DFT results

| Crystal | Symmetry | Method | Intraband plasma frequency [eV] | rms Fermi velocity ⟨v_F²⟩^(1/2) [×10⁵ m/s] | Product of electrical resistivity ρ and carrier mean free path λ [×10⁻¹⁶ Ω m²] | Minimum unscreened plasma frequency [eV] | Drude plasma energy (maximum over directions) [eV] | Product of resistivity and electron mean free path along the most favourable axis [×10⁻¹⁶ Ω m²] |
|---|---|---|---|---|---|---|---|---|
| tetragonal AuCaSrBa2 | P4/mmm | r²SCAN | 2.38 | 3.91 | 36.3 | 2.20 | 2.47 | 34.4 |
| tetragonal Al4Mo2Er | I4/mmm | r²SCAN | 3.58 | 4.43 | 18.0 | 3.39 | 3.67 | 16.1 |